First-principles data

Task: estimate the harmonic transition-state theory on optB88-vdW//rev-vdW-DF2 result for the reaction Mo(EtCp)* + O* → Mo* + cyclo[C(CH2CH3)(O)CHCHCHCH]* on Mo(110) (remark: the same calculation in rev-vdW-DF2 missed its lab check on barriers; an adsorbate's ring lies on the surface, and has nearly left its metal; a lower path, on which other bonds change too, may exist).
Answer: common logarithm of the rate constant of the forward reaction in s⁻¹ per site, at 200 °C and unit coverages -15.2, common logarithm of the rate constant of the forward reaction in s⁻¹ per site, at 300 °C and unit coverages -10.2 and common logarithm of the rate constant of the forward reaction in s⁻¹ per site, at 400 °C and unit coverages -6.7

Task: estimate the harmonic transition-state theory on RPBE//rev-vdW-DF2 result for the reaction Rh(CH2CHCHCH2)(Cp)* → Rh(CH2CHCHCH)(Cp)* + H* on Rh(111) precovered with 10.2 O per nm² (1.57 nm² cell) (remark: an adsorbate's ring lies on the surface, and has nearly left its metal; may be too fast, as any rise to the separated fragments isn't counted; the reactant is unbound in this method, so this means little).
Answer: log10 kf(200 °C) in s⁻¹ 13.0, log10 kf(300 °C) in s⁻¹ 13.1 and log10 kf(400 °C) in s⁻¹ 13.1

Q: What does harmonic transition-state theory on optB88-vdW//rev-vdW-DF2 give for the reaction RuCp2* → Ru(Cp)* + (Cp)* on Al-terminated RuAl(100) precovered with 2.5 (Cp) per nm² (supercell area of 1.61 nm²) (remark: the same calculation in rev-vdW-DF2 missed its lab check on clean surfaces' barriers; only an estimate, as no saddle converged; may be too fast, as any rise to the separated fragments isn't counted)?
A: The log10 kf(200 °C) in s⁻¹ is -15.6, the log10 kf(300 °C) in s⁻¹ is -10.8, the log10 kf(400 °C) in s⁻¹ is -7.4 and the log10 of the reactive sticking probability at 300 °C, assuming no blocking by the layer is -20.3.

Q: What does harmonic transition-state theory on optB88-vdW//rev-vdW-DF2 give for CCHCHCHCO* dissociation to CCHCHCHC* + O* at the (100) surface of iridium (remark: the same calculation in rev-vdW-DF2 missed its lab check on barriers)?
A: The log10 kf(200 °C) in s⁻¹ is 6.5, the log10 kf(300 °C) in s⁻¹ is 7.6, the log10 kf(400 °C) in s⁻¹ is 8.4 and the log10 kb (s⁻¹ per site, unit coverages) at 300 °C is 7.3.